Relaxed structures from a DFT study of interstitial H near the interface of SiO2 on Si0.75Ge0.25(110) strained to Si

They can include metastable forms and reference structures, such as a clean host or a free molecule. Learned potentials proposed many of the starting structures, and made any amorphous part.

A periodic cell (Ge48H13O146Si256, charge -1), relaxed in HSE06:
463
Lattice="10.8886 11.5491 0 -10.8886 11.5491 0 -0.1192 0.8476 31.2664" pbc="T T T"
Si 1.512 4.098 0.558
Si -2.92 6.086 0.644
Si -9.389 11.873 0.646
Si 1.501 11.873 0.646
Si 1.513 15.648 0.558
Si -2.921 17.632 0.641
Si 2.864 6.043 0.686
Si 1.468 7.906 0.669
Si -8.158 9.884 0.731
Si 2.732 9.884 0.73
Si -2.95 13.72 0.655
Si 7.938 13.72 0.658
Si 2.865 17.592 0.687
Si 1.468 19.454 0.669
Si -2.822 9.945 0.816
Si 8.066 9.943 0.815
Si -7.987 13.756 0.794
Si 2.904 13.756 0.793
Si -4.178 8.04 0.854
Si 6.711 8.038 0.853
Si -4.259 11.778 0.871
Si 6.631 11.777 0.871
Si -4.202 15.69 0.855
Si 6.689 15.692 0.856
Si 0.004 0.308 2.521
Si -1.388 2.209 2.473
Si 0.021 4.128 2.465
Si -1.392 6.029 2.474
Si 0.005 11.858 2.519
Si -1.389 13.758 2.467
Si 0.021 15.676 2.463
Si -1.393 17.575 2.472
Ge 0.016 7.957 2.583
Si -1.348 9.932 2.623
Ge 0.015 19.503 2.582
Si -1.348 21.479 2.623
Si 4.027 6.05 2.72
Si -6.898 9.91 2.713
Si 3.992 9.908 2.713
Si 4.029 17.601 2.72
Ge -5.493 7.999 2.807
Ge 5.396 7.997 2.806
Si -5.543 11.802 2.797
Si 5.347 11.801 2.797
Si -6.84 13.734 2.804
Si 4.051 13.734 2.803
Ge -5.484 15.678 2.827
Ge 5.406 15.679 2.828
Si 1.286 4.165 4.496
Si -2.685 6.05 4.501
Si -2.723 13.748 4.467
Si 8.162 13.747 4.473
Si 1.283 15.715 4.497
Si -2.686 17.591 4.499
Si 2.669 6.051 4.61
Si 1.301 7.947 4.621
Ge -2.702 9.916 4.606
Ge 8.187 9.907 4.606
Si -9.651 11.823 4.553
Si -4.104 11.848 4.625
Si 1.235 11.823 4.553
Si 6.788 11.843 4.624
Si 2.669 17.6 4.609
Si 1.3 19.495 4.621
Si 6.831 7.944 4.679
Si -4.057 7.953 4.68
Ge -8.243 9.906 4.653
Ge 2.645 9.907 4.651
Ge -8.274 13.753 4.662
Ge 2.61 13.753 4.655
Si -4.029 15.679 4.672
Si 6.863 15.685 4.672
Si -0.038 0.244 6.517
Ge -1.422 2.17 6.485
Ge -0.021 4.155 6.5
Si 4.084 6.043 6.508
Si -1.391 6.095 6.469
Si -0.043 11.804 6.514
Ge -1.447 13.719 6.492
Ge -0.026 15.693 6.498
Si -1.393 17.635 6.467
Si 4.091 17.601 6.501
Si -5.448 7.98 6.575
Si -0.033 7.99 6.551
Si 5.44 7.969 6.574
Si -6.801 9.905 6.574
Si -1.377 9.899 6.584
Si 4.095 9.896 6.567
Si -5.419 11.808 6.574
Si 5.463 11.809 6.565
Ge -6.804 13.76 6.605
Ge 4.081 13.76 6.596
Si -5.409 15.699 6.571
Si 5.473 15.699 6.561
Si -0.033 19.524 6.551
Si -1.375 21.439 6.585
Ge -2.766 6.068 8.426
Ge -2.767 17.611 8.423
Si 1.339 4.11 8.482
Ge 2.702 6.067 8.465
Si -4.139 8.014 8.53
Si 1.329 8.01 8.472
Si 6.749 8.008 8.529
Si -8.163 9.864 8.497
Si -2.744 9.904 8.498
Si 2.749 9.872 8.496
Si 8.145 9.899 8.499
Ge -9.539 11.819 8.474
Si -4.097 11.817 8.509
Ge 1.359 11.811 8.462
Si 6.794 11.817 8.493
Si -2.763 13.74 8.504
Si 8.125 13.741 8.471
Si -8.181 13.774 8.546
Si 2.704 13.774 8.532
Si -4.115 15.653 8.514
Si 1.349 15.669 8.471
Si 6.776 15.654 8.496
Ge 2.727 17.609 8.465
Si 1.328 19.543 8.472
Si -1.304 13.74 10.349
Si -1.396 2.19 10.391
Si -0.009 4.088 10.408
Ge -1.339 6.068 10.398
Si 4.054 6.105 10.418
Si 0.016 8.034 10.431
Si -1.376 9.914 10.415
Si 0.004 11.809 10.436
Ge 5.402 11.818 10.444
Si 0.032 15.649 10.407
Ge -1.342 17.604 10.4
Si 4.078 17.638 10.43
Si 0.016 19.566 10.431
Si -1.373 21.45 10.412
Si -0.034 23.369 10.437
Si -5.464 7.989 10.479
Si 5.425 7.991 10.478
Si -6.879 9.848 10.46
Si 4.035 9.865 10.471
Ge -5.502 11.788 10.452
Si -6.864 13.753 10.473
Si 4.008 13.753 10.467
Ge -5.492 15.704 10.466
Ge 5.414 15.674 10.458
H -3.906 13.737 10.602
Si -2.992 13.744 11.953
Si 1.323 4.104 12.348
Ge 2.669 6.077 12.349
Si 8.134 13.744 12.315
Ge -2.755 6.053 12.381
Si -4.142 7.991 12.431
Si 1.304 8.031 12.408
Si 6.746 8 12.43
Si -8.187 9.895 12.416
Ge -2.72 9.89 12.398
Si 2.71 9.904 12.42
Ge 8.16 9.907 12.384
Si -9.54 11.805 12.354
Si -4.148 11.781 12.415
Si 1.347 11.802 12.374
Si 6.776 11.841 12.399
Si -8.209 13.737 12.39
Si 2.673 13.737 12.392
Si 6.784 15.642 12.408
Si -4.138 15.702 12.423
Si 1.321 15.656 12.369
Ge -2.746 17.618 12.395
Ge 2.678 17.616 12.355
Si 1.304 19.569 12.408
Ge -1.497 13.772 14.056
Ge -1.361 2.219 14.243
Si 0.011 4.16 14.289
Si -1.354 6.072 14.301
Ge 4.094 6.072 14.331
Si -5.474 11.817 14.341
Ge -0.023 11.843 14.337
Si 5.417 11.829 14.318
Si -6.826 13.721 14.294
Si 4.054 13.722 14.295
Si -5.468 15.632 14.341
Si 5.422 15.621 14.32
Si -0.027 15.65 14.29
Si -1.342 17.598 14.308
Ge 4.105 17.621 14.33
Ge 0.018 23.327 14.341
Si -5.46 8.04 14.39
Si -0.03 7.993 14.352
Si 5.428 8.036 14.39
Si -6.863 9.919 14.388
Si -1.388 9.883 14.378
Si 4.037 9.919 14.385
Si -0.03 19.522 14.352
Si -1.401 21.409 14.371
Si 1.463 4.102 16.143
Si 1.447 15.647 16.13
Ge -2.813 6.062 16.186
Si 6.759 11.826 16.243
Si -8.106 13.721 16.247
Ge -2.649 13.747 16.202
Si 2.772 13.721 16.248
Si 6.745 15.641 16.247
Ge -2.812 17.6 16.185
Si 2.726 6.043 16.266
Si -2.812 9.918 16.251
Si 8.076 9.906 16.252
Si -4.119 11.845 16.255
Si -9.527 11.851 16.324
Si 1.346 11.855 16.308
Ge 8.204 13.744 16.259
Si -4.135 15.625 16.259
Si 2.725 17.579 16.259
Si -4.196 8.028 16.385
Ge 1.304 7.978 16.36
Si 6.692 8.016 16.384
Si -8.184 9.92 16.369
Si 2.705 9.934 16.362
Ge 1.304 19.518 16.36
Si -1.37 5.942 18.041
Si -1.372 17.483 18.042
Si 0.193 4.201 18.057
Si -1.223 13.879 18.142
Si 0.193 15.744 18.054
Si -1.213 2.33 18.164
Si 4.044 5.98 18.196
Si -0.237 7.984 18.24
Si -1.481 9.986 18.158
Si -5.432 11.799 18.2
Si -0.029 11.823 18.237
Si 5.452 11.796 18.196
Si -6.77 13.731 18.195
Si 4.119 13.73 18.188
Si -5.433 15.651 18.218
Si 5.451 15.654 18.211
Si 4.041 17.532 18.191
Si -0.237 19.522 18.24
Si -1.479 21.526 18.16
Si -0.029 23.365 18.244
Si -5.607 7.948 18.359
Si 5.281 7.947 18.358
Si -6.889 9.981 18.367
Si 3.996 9.979 18.362
O -2.281 5.498 19.348
O -2.284 17.043 19.35
H -7.692 13.723 19.369
H 3.205 13.723 19.368
O -2.251 14.295 19.366
O 8.647 14.3 19.384
O 1.044 4.347 19.478
O -4.473 11.729 19.54
O 6.426 11.729 19.524
O 1.046 15.891 19.476
O 3.124 5.961 19.56
O -2.358 10.133 19.552
O 8.532 10.126 19.553
O -10.036 11.592 19.616
O 0.853 11.597 19.612
O -4.496 15.646 19.582
O 6.397 15.646 19.569
O 3.124 17.508 19.556
O -7.762 10.289 19.746
O 3.125 10.29 19.742
O -4.799 7.687 19.795
O 6.087 7.687 19.794
Si -2.917 4.123 19.919
Si -2.918 15.665 19.917
Si 1.916 5.34 20.418
Si 1.917 16.884 20.414
Si 0.285 7.933 20.513
Si -3.465 10.871 20.456
Si 7.423 10.869 20.452
Si 0.287 19.477 20.513
Si -9.117 10.657 20.566
Si 1.77 10.662 20.561
O 1.031 6.564 20.986
O 1.081 9.265 20.979
O 1.032 18.108 20.985
O 1.083 20.809 20.98
H -1.025 7.959 21.189
H -1.023 19.506 21.189
Si -4.772 8.199 21.321
Si 6.113 8.199 21.318
O -4.224 9.718 21.3
O 6.658 9.72 21.294
O -2.625 4.129 21.483
O -2.814 11.905 21.513
O 8.072 11.904 21.509
O -2.613 15.663 21.48
O 2.488 4.518 21.675
O 2.492 16.066 21.672
O -8.936 11.466 21.945
O 1.953 11.469 21.941
O -6.247 8.231 22.004
O 4.638 8.231 22.003
O -3.896 7.224 22.294
O -3.899 18.774 22.292
O -7.816 13.656 22.582
O 3.076 13.657 22.583
O -5.949 15.52 22.572
O 4.942 15.52 22.572
Si -7.544 15.24 22.734
Si 3.346 15.24 22.733
Si -2.173 4.599 22.936
Si -2.171 16.146 22.931
O -1.708 6.156 23.011
Si -3.194 12.383 23.006
Si 7.694 12.381 23.004
O -4.288 13.56 23.019
O 6.603 13.56 23.019
O -1.71 17.705 23.003
Si 2.07 12.53 23.149
Si -8.82 12.529 23.151
O -0.939 3.711 23.45
Si -2.784 7.275 23.487
O -0.936 15.265 23.457
Si -2.785 18.822 23.483
O 0.693 1.683 23.636
Si -6.43 8.347 23.607
Si 4.455 8.346 23.606
O 0.694 13.234 23.635
Si -4.813 14.966 23.596
Si 6.076 14.965 23.598
O -2.461 8.865 23.664
O -2.463 20.413 23.66
O -3.532 4.382 23.81
O -3.871 11.159 23.78
O 7.015 11.157 23.776
O -1.865 12.823 23.783
O 9.024 12.817 23.781
O -3.533 15.933 23.803
O -7.659 9.303 23.979
O 3.227 9.302 23.978
Si -0.69 2.287 24.179
O 4.106 6.88 24.215
Si -0.688 13.839 24.181
O 4.108 18.43 24.216
O 2.932 4.057 24.266
O -5.051 8.915 24.252
O 5.834 8.914 24.251
O 2.934 15.608 24.265
Si -3.649 9.712 24.409
Si 7.237 9.71 24.407
O -8.213 11.787 24.461
O 2.676 11.787 24.458
H 0.404 9.192 24.804
O 0.804 10.059 24.839
H 0.409 20.736 24.799
O 0.806 21.605 24.839
Si -8.488 10.274 24.972
Si 2.399 10.275 24.97
O -5.55 14.831 25.041
O 5.338 14.828 25.042
O -3.047 18.398 25.047
O -3.049 6.851 25.05
Si -6.996 15.357 25.554
Si 3.893 15.357 25.553
Si 3.605 6.708 25.748
Si 3.606 18.257 25.748
O -0.776 2.54 25.785
O -0.771 14.089 25.788
O 2.004 6.966 25.863
O 2.005 18.515 25.863
O -3.282 9.935 25.965
O 7.605 9.935 25.962
O -0.594 7.153 26.14
O -0.593 18.701 26.139
O -1.82 4.886 26.342
O 4.001 5.242 26.302
Si -2.075 6.479 26.292
O -1.819 16.434 26.342
O 4.003 16.791 26.301
Si -2.074 18.028 26.29
O -7.998 10.034 26.502
O 2.89 10.035 26.501
H -4.218 12.264 26.476
H 6.673 12.263 26.476
O -7.628 14.246 26.522
O 3.259 14.246 26.521
O -6.517 7.847 26.585
O 4.371 7.848 26.583
Si 0.809 7.045 26.945
Si 0.81 18.594 26.944
Si -1.42 3.447 26.96
Si -4.105 10.9 26.989
Si 6.783 10.899 26.988
Si -1.419 14.996 26.961
O -5.558 10.268 27.194
O 5.33 10.269 27.193
Si -6.801 9.277 27.285
Si 4.086 9.278 27.284
O -2.751 7.041 27.643
O -2.746 14.359 27.647
O 8.143 14.36 27.649
O -2.753 18.59 27.64
O -9.495 12.866 27.819
O 1.396 12.865 27.819
O 0.891 5.781 27.916
O 1.008 8.322 27.898
O 0.892 17.329 27.914
O 1.009 19.87 27.897
Si -8.224 13.845 27.955
Si 2.665 13.846 27.955
O -0.393 3.603 28.202
O -0.394 15.153 28.204
O -3.384 10.903 28.432
O 7.505 10.9 28.431
O -0.999 12.042 28.575
O 9.888 12.04 28.574
O 2.188 3.646 28.715
O -1.193 9.447 28.736
O 2.188 15.195 28.715
O -1.193 20.994 28.735
Si 0.806 4.473 28.832
O -7.018 8.889 28.844
O 3.87 8.89 28.843
O -7.124 13.062 28.846
O 3.767 13.064 28.845
Si 0.806 16.022 28.833
O -3.495 4.964 28.942
O -3.498 16.513 28.936
Si -3.458 6.561 29.007
Si -10.329 12.131 28.986
Si 0.561 12.132 28.986
Si -3.422 14.918 29.011
Si 7.47 14.918 29.015
Si -3.459 18.109 29.003
O -4.965 7.149 29.092
Si 0.368 9.197 29.076
O 1.129 10.623 29.145
Si -1.944 10.832 29.106
Si 8.945 10.83 29.105
O -4.944 14.409 29.101
O 5.948 14.409 29.104
O -4.966 18.698 29.089
Si 0.369 20.745 29.076
O 1.128 22.172 29.144
Si -6.118 7.995 29.857
Si 4.77 7.994 29.855
Si -6.078 13.634 29.935
Si 4.812 13.635 29.935
O -2.573 6.993 30.304
O -2.572 14.481 30.329
O 8.32 14.481 30.333
O -2.575 18.54 30.301
O 0.564 4.859 30.382
O -10.208 12.879 30.415
O 0.683 12.88 30.415
O 0.566 16.409 30.382
O 0.495 8.527 30.536
O 0.496 20.075 30.535
O 3.781 6.995 30.659
O -2.047 10.924 30.707
O 8.841 10.922 30.706
O 3.782 18.544 30.66
O -5.366 12.476 30.802
O 5.522 12.476 30.803
O -5.369 9.001 30.869
O 5.519 9 30.869
H -7.329 10.754 30.861
H 3.561 10.753 30.86
O -6.895 14.61 30.928
O 3.995 14.611 30.928
H -5.294 16.578 31.003
H 5.595 16.579 31.006
